Q: What does r²SCAN ΔSCF on r²SCAN+rVV10 geometries give for a C atom (in C10H14IrO4; bonded to 3 H and C; one of 4 alike) of the adsorbed product of the step Si-H* + Ir(acac)3 → Si-Ir(acac)2* + Hacac on H–Si(100)(2×1) with one Si–H bond per dimer atom (adsorbed at a surface density of 0.85 × 10¹⁴ per cm²) (remark: not checked against measurements; the product may have lower forms)?
A: The core-level C 1s binding-energy shift (relative to C bonded to 3 H and C in gaseous Ir(acac)3) is -0.27 eV, the initial-state part of the C 1s shift (relative to C bonded to 3 H and C in gaseous Ir(acac)3) is 0.90 eV and the final-state (screening) part of the C 1s shift (relative to C bonded to 3 H and C in gaseous Ir(acac)3) is -1.17 eV.

Q: What does HISS give for Cl on O's site in amorphous InGaZnO4 of low density (4.75 g/cm³) (remark: a learned potential made the glass; not checked against measurements; the sites that gave a value needn't be typical)?
A: The RMS deviation of the O vacancy filling reaction energy from its site average (source ½Cl$_{2}$, q = 0 unfilled and +1 filled, electron chemical potential at the CBM) is 0.34 eV and the RMS deviation of the O vacancy filling reaction energy from its site average (source ½Cl$_{2}$, q = +2 unfilled and +1 filled, electron chemical potential at the CBM) is 0.82 eV.

Q: What does scalar-relativistic MP2 give for an isolated pair of neutral Cu and Zr atoms (lowest electronic state found, relative to the separate atoms) (remark: not checked against measurements; less sure, as one determinant describes the pair poorly)?
A: The interaction energy at a separation of 1 Å is 114.6 eV, the interaction energy at a separation of 1.1 Å is 71.31 eV, the interaction energy at a separation of 1.2 Å is 44.31 eV, the interaction energy at a separation of 1.3 Å is 27.37 eV, the interaction energy at a separation of 1.4 Å is 16.82 eV and the interaction energy at a separation of 1.5 Å is 10.20 eV.

Q: What does r²SCAN-D4//ωB97X-D3(BJ) give for the gas-phase ion-pair formation e⁻ + GeCpCl3 → GeCl3⁻ + Cp⁺ + e⁻ (remark: not checked against measurements)?
A: The thermodynamic threshold (T = 0 K) is 6.79 eV.

Q: What does PBEsol with spin–orbit coupling + Landauer transport give for the fcc-Ir(111)/MnP-structured PtSi(010) heterointerface (listed bottom to top, common cell with 15:3 surface unit cells, peak strain 2.9%, successive crystals' close-packed directions rotated 4°) (remark: the same calculation in r2SCAN missed its lab check on sharp joins of pure metals; an idealized interface)?
A: The specific resistance (resistance × area) is 1.86 fΩ m², the electron reflection coefficient R (mean), bottom Ir side incidence is 83.3 %, the average electron reflection probability on incidence from the upper PtSi is 27.1 % and the ballistic Landauer conductance per unit area is 0.2963 ×10¹⁵ S/m².

Task: estimate the ωB97M-V/SMD//B3LYP-D4 result for the second transition state in the aqueous cleavage of the P-O bond of PO(OH)2-OPO(OH)2 (a cluster model of phosphosilicate glass) by acid hydrolysis with H3O⁺ (3 further explicit waters, etchant at 1 mol/L, associative path; at this point: P-O breaks and 3 H transfers).
Answer: WBI of the P–O bond to the leaving group 0.27, partial charge on the central P from IAO population analysis 2.26 e and IAO atomic charge on the departing O atom -1.03 e

Task: estimate the DD-PBE0 on r²SCAN geometries result for an extra Sn atom in amorphous Al2O3 (charge +2, mean over cells) (remark: not checked against measurements; a learned potential made the glass; a lower path may be missing).
Answer: barrier to diffuse 10 Å from its lowest-energy site 4.50 eV

Task: estimate the r²SCAN+rVV10 result for wurtzite AlN with Mg on 6.25% of the cation sites and Mo on 2.08% of the cation sites (stress-free, one quasi-random Al44Mg3MoN48 cell).
Answer: average Bader charge of Al 2.50 e, average Bader charge of Mg 1.69 e, average Bader charge of Mo 2.28 e and average Bader charge of N -2.44 e

Task: estimate the r²SCAN+rVV10//rev-vdW-DF2 result for the reaction CCCCC* → CCCC* + C* on Al-terminated θ-CuAl$_{2}$(001) (remark: the same calculation in rev-vdW-DF2 missed its lab check; the surface itself rearranges).
Answer: reaction barrier measured from the adsorbed reactant 2.10 eV

Task: estimate the ωB97M-V//ωB97X-D3(BJ) result for gaseous Ni(MeCp)⁺ (triplet, cation of: (methylcyclopentadienyl)nickel) (remark: the singlet is spin-contaminated, so the true gap is probably about twice this; a ground state's spin is unsure).
Answer: E$_{el}$(S = 0) − E$_{el}$(S = 1) 0.33 eV

Q: What does r²SCAN give for a Ta atom (bonded to 1 O at 2.14 Å, 5 N at 2.20 to 2.40 Å and 2 Ta at 2.74 to 2.76 Å; in the electrode's outer plane) in a stack of m-HfO$_{2}$(001) between two TaN(001) contacts (remark: one small model of the interface; the stack has a lower, rebuilt form)?
A: The ground-state net Bader charge on the tantalum atom is 1.97 e.

Q: What does ωB97X-D3(BJ) give for gaseous LuH3 (name: lutetium trihydride)?
A: The zero-point energy E$_{ZP}$ is 0.364 eV.